Computed values

- Si at the Ir(111)/Ti(0001) coincidence interface, energetically preferred site, coverage of one solute per 1.02 nm², surface cells matched 16:13, misorientation 13.9°, Ti in-plane strains 2.7% and 2.7%: r²SCAN (remark: an idealized interface, with no sites tried inside the Ti; the interface's composition is only metastable; a lower structure may exist) solute-to-nearest-Ir distance for the Si solute 2.39 Å, solute-to-nearest-Ti distance for the Si solute 2.47 Å, Hirshfeld magnetic moment of the Si solute 0.00 Bohr magnetons, Voronoi cell volume of the Si solute 13.1 Å^3